SrSnO2 (Pmmn)
functional: DFT-PBEsol
calculated direct band gap: 1.202 eV

PSeCl (R3m)
functional: rev-vdW-DF2
formation energy from the elements: -0.28 eV atom⁻¹

V3C4 (Immm), on the lattice of V3B4
functional: PBEsol+DMFT
calculated Eg: 0.00 eV

Ru3Sb2 (P-3m1)
functional: MACE-MPA-0 (machine-learned potential)
remark: without LO-TO splitting
highest-frequency Γ mode without LO–TO splitting: 230 cm^-1

Y2BiO2 (I4/mmm), -1.2% biaxial strain in the (100) plane
functional: DFT-r2SCAN
volume per atom: 19.9 Å3/atom

MgLaCuP2 (P3m1)
functional: DFT-r2SCAN
remark: without LO-TO splitting
highest-frequency Γ mode without LO–TO splitting: 375 cm^-1

Sc3Ga (Pm-3m)
functional: DFT-r2SCAN
formation energy from the elements: -0.34 eV atom⁻¹

Hf2SnGeO8 (Cmm2)
functional: DFT-PBEsol
direction-averaged hole mass mh (harmonic mean): 1.863 m0
Voigt–Reuss–Hill shear modulus: 103.5 GPa
aggregate Young's modulus Y (VRH): 267.3 GPa
Poisson's ratio from the Hill-averaged bulk and shear moduli: 0.291
polycrystalline P-wave velocity: 6.608 km s⁻¹

NaHgSbS4 (I-4)
functional: PET-MAD-S 1.6+D3(BJ) (machine-learned potential)
remark: without LO-TO splitting
highest-frequency Γ mode without LO–TO splitting: 378 cm^-1

InNH2 (R3m)
functional: RS-DDH
calculated Eg: 3.70 eV

LaTaAsO (P4/nmm)
functional: DFT-PBEsol
incompressibility: 106 GPa

Na4AuBr3 (Cmmm)
functional: DFT-HSE06
volume per atom: 27.3 Å3/atom